Simulation summary

Within GFN1-xTB (tight binding), Ga6PAs5 (space group C222) is found to have a lowest zone-center optical phonon frequency (negative if imaginary) of 61.01 cm^-1.
Within GGA-PBEsol, WC-type ZrTe (+0.75% uniaxial strain along [11-20]) is found to have a lowest zone-center optical phonon frequency (negative if imaginary) of 207.4 cm^-1.
Within r²SCAN, LuMo5 (space group P4/mmm) (remark: doubtful) is found to have a lowest zone-center optical phonon frequency (negative if imaginary) of 66.62 cm^-1.
NiSiO3 (space group R-3) was studied in HSEsol, where its lowest zone-center optical phonon frequency (negative if imaginary) equals 213.8 cm^-1.
Within SevenNet-0 (machine-learned potential), Zr2Ti3Ir (space group R-3m) is found to have a lowest zone-center optical phonon frequency (negative if imaginary) of 32.96 cm^-1.
Within r²SCAN, Sc2SnP (space group Cmcm) (on the lattice of Sc2GaP) is found to have a lowest zone-center optical phonon frequency (negative if imaginary) of 70.78 cm^-1.
Within PET-OMat-S (machine-learned potential), ScKTe2 (space group P-3m1) is found to have a lowest zone-center optical phonon frequency (negative if imaginary) of 83.02 cm^-1, an orientation-averaged phonon thermal conductivity at room temperature of 2.610 W/(m·K), an in-plane (⊥ c) lattice thermal conductivity at room temperature of 3.046 W/(m·K), a κph ∥ c at room temperature of 1.737 W/(m·K) and an orientation-averaged phonon thermal conductivity at room temperature for isotopically pure material of 2.651 W/(m·K).
2H-SiC (+1% uniaxial strain along [11-20]) was studied in GGA-PBEsol, where its lowest zone-center optical phonon frequency (negative if imaginary) equals 252.7 cm^-1, its orientation-averaged phonon thermal conductivity at room temperature equals 464.6 W/(m·K), its in-plane (⊥ c) lattice thermal conductivity at room temperature equals 488.8 W/(m·K), its κph ∥ c at room temperature equals 416.3 W/(m·K) and its orientation-averaged phonon thermal conductivity at room temperature for isotopically pure material equals 523.2 W/(m·K). Experimentally, unstrained SiC (6H, P63mc) has a thermal conductivity of 4.9 W/(cm K) (in the basal plane, 298 K) and a thermal conductivity of 273 W/(m K) (single crystal, along c, 300 K, semi-insulating). Experimentally, unstrained SiC (α, P63mc) has a thermal conductivity of 490 W/(m K) (300 K).
Within r²SCAN, SbInO3 (space group R3c) (remark: doubtful) is found to have a lowest zone-center optical phonon frequency (negative if imaginary) of 31.46 cm^-1, a direction-averaged optical dielectric constant of 4.095, a polarization-averaged long-wavelength refractive index of 2.024 and a birefringence n∥ − n⊥ relative to the optic axis of -0.066.
KRbLaYTe4 (space group P2/m) (+1.6% biaxial strain in the (001) plane) was studied in HSE, where its lowest zone-center optical phonon frequency (negative if imaginary) equals 47.30 cm^-1.
Na2YBiTe3Se (space group Pm) was studied in r²SCAN, where its lowest zone-center optical phonon frequency (negative if imaginary) equals 46.16 cm^-1, its direction-averaged optical dielectric constant equals 8.196 and its polarization-averaged long-wavelength refractive index equals 2.863.
SrAl4S7 (space group C2/c) (+1% uniaxial strain along [010]) was studied in r²SCAN, where its lowest zone-center optical phonon frequency (negative if imaginary) equals 41.98 cm^-1, its direction-averaged optical dielectric constant equals 4.111 and its polarization-averaged long-wavelength refractive index equals 2.028.
Within HSE, AgPt2Zn (space group I-4m2) is found to have a lowest zone-center optical phonon frequency (negative if imaginary) of 103.1 cm^-1.
Within GGA-PBEsol, AcAgOS (space group P4/nmm) (on the lattice of AcAgOSe) is found to have a lowest zone-center optical phonon frequency (negative if imaginary) of 27.21 cm^-1.
Within GGA-PBEsol, ZrPdSi2 (space group R-3m) is found to have a lowest zone-center optical phonon frequency (negative if imaginary) of 144.4 cm^-1, a phonon-limited in-plane resistivity ρab at room temperature of 26.20 μΩ·cm, a phonon contribution to the c-axis resistivity at room temperature of 19.91 μΩ·cm, an electron-phonon coupling strength λ of 0.306 and an electron mean free path λ (300 K) of 10.66 nm.
HfTiGe2O8 (space group Cm) was studied in HSE, where its lowest zone-center optical phonon frequency (negative if imaginary) equals 102.0 cm^-1.
AgCuIn2Se4 (space group I-4) (at 4 GPa) was studied in PET-MAD-S 1.6 (machine-learned potential), where its lowest zone-center optical phonon frequency (negative if imaginary) equals 15.33 cm^-1.
ZnSi (space group R-3m) was studied in GGA-PBEsol, where its lowest zone-center optical phonon frequency (negative if imaginary) equals -74.86 cm^-1.
Within GGA-PBEsol, BaCdMgTe3 (space group Cmcm) is found to have a lowest zone-center optical phonon frequency (negative if imaginary) of 28.36 cm^-1.
Fe3AlNi2 (space group P3m1) was studied in PET-OMat-S (machine-learned potential), where its lowest zone-center optical phonon frequency (negative if imaginary) equals 87.19 cm^-1.
Within PET-MAD-S 1.6 (machine-learned potential), Ir4PdAuZn6 (space group I4/mmm) (+2% uniaxial strain along [001]) is found to have a lowest zone-center optical phonon frequency (negative if imaginary) of 55.94 cm^-1.
LiHSe (space group Cc) (+1.6% uniaxial strain along [001], other dimensions held) was studied in GGA-PBEsol, where its lowest zone-center optical phonon frequency (negative if imaginary) equals 73.28 cm^-1.
LaHfSbO6 (space group P312) was studied in r²SCAN, where its lowest zone-center optical phonon frequency (negative if imaginary) equals 98.34 cm^-1, its orientation-averaged phonon thermal conductivity at room temperature equals 6.147 W/(m·K), its in-plane (⊥ c) lattice thermal conductivity at room temperature equals 6.737 W/(m·K), its κph ∥ c at room temperature equals 4.967 W/(m·K) and its orientation-averaged phonon thermal conductivity at room temperature for isotopically pure material equals 6.160 W/(m·K).
CoPdGe4 (space group R-3m) (-3% biaxial strain in the (0001) plane) was studied in PET-OMat-S (machine-learned potential), where its lowest zone-center optical phonon frequency (negative if imaginary) equals 72.45 cm^-1.